- amorphous oxide of In and Ga in the atomic ratio 1:2, O atom (bonded to 3 Ga; 3.02 Å from the defect) at an O vacancy with two H 3.5 and 4.1 Å away (charge 0; as two H on metals; the missing O was bonded to 1 In and 2 Ga; the metals nearest to the vacant site are Ga at 2.0 Å, In at 2.0 Å, Ga at 2.3 Å, In at 3.0 Å and In at 3.5 Å): LAK on r2SCAN geometries (remark: such values missed their lab check; a learned potential made the glass) ¹⁷O quadrupole coupling constant (C_Q) 5.04 MHz
- IrAl (Pm$\bar{3}$m, No. 221), random distribution of interstitial nitrogen, 11.8 per 100 lattice sites, begun on the site that a DFT search chose, atoms at rest, averaged over directions: PBEsol + Kubo-Greenwood (remark: not checked against measurements; spin-orbit coupling, which is left out, would probably raise it; the interstitials may not be on their most stable site; another site could change it twofold or more; many interstitials left their starting site; not fully relaxed) residual (zero-temperature) resistivity 186 μΩ·cm, residual resistivity per unit defect concentration 16 μΩ cm per % of sites
- Al$_{2}$O$_{3}$(1$\bar{1}$02) (α phase, clean surface), etch step *Al + *OH + HCl(g) → *Al-Cl + H2O(g) (HCl turning OH into H2O; once the site has reacted with 1 HCl), 1.22 nm² cell: rev-vdW-DF2//r2SCAN+rVV10 (remark: not checked against measurements) ΔE$_{ads}$ prior to reaction (< 0 when bound) -0.54 eV, energy of the separated products relative to the separated reactants 0.92 eV, ΔE$_{rxn}$ from isolated reactants to adsorbed products (before desorption) -0.32 eV
- elementary step Si$_{2}$H$_{6}$(ads) + Br(ads) → SiH$_{3}$SiH$_{2}$(ads) + HBr(ads) on tetragonal MoSi$_{2}$(110) (Mo/Si termination): rev-vdW-DF2 (remark: not checked against measurements; an adsorbate has partly split) reaction energy E$_{rxn}$, non-interacting separate adsorbates 0.95 eV
- gaseous SiMe2(nPr), name: dimethyl(propyl)silicon: binary-encounter-Bethe (BEB) theory on G0W0 levels//ωB97X-D3(BJ) (remark: not checked against measurements) electron energy at the ionization cross section maximum 68 eV
- a-InGaZnO (In:Ga:Zn = 2:3:1), O atom (of a hydroxyl; neighbours Ga at 2.02 Å (which has 5 O), Ga at 2.04 Å (6 O), Ga at 2.23 Å (5 O); H at 0.969 Å; 0.97 Å from the defect) at interstitial H (charge -1; as a hydroxyl; nearest metals Ga at 2.4 Å, Ga at 2.5 Å, In at 2.6 Å, Ga at 2.7 Å and In at 2.9 Å): r2SCAN (remark: such values missed their lab check; a learned potential made the glass; it may ionize in a larger cell; metals trap two of the electrons, and in HSE06 such forms are almost never as stable as charge +1; the sign means little, as η is near 1) ¹⁷O quadrupole coupling constant (C_Q) -6.69 MHz, η$_{Q}$ 0.90
- oxygen interstitial near the heterointerface of an amorphous SiO$_{2}$ film on amorphous InGaZnO$_{4}$, 1.8 Å into the amorphous SiO2 from interface 1, bonded to 2 Si at charge +2, bonded to 2 Si at charge -2: HSE06 (remark: one site in one model; includes a wider rearrangement of the stack; the defect moves or rebonds away from this site; not converged with the cell's size; this method missed its lab check) effective correlation energy U_eff at charge state 0 1.48 eV
- monoclinic ZrO$_{2}$, yttrium-silicon pair ($\mathrm{Y_{Zr}}$–$\mathrm{Si_{Zr}}$), charge 0, spin 1/2, about C1 symmetry, nucleus: Zr with 7 O at 2.05 to 2.22 Å, 2.19 Å from the atom with the most spin: HSE06 (remark: a lower, rearranged state exists; the sign means little, as η is near 1) e²qQ/h (⁹¹Zr) -29.6 MHz, quadrupolar asymmetry parameter η$_{Q}$ 0.90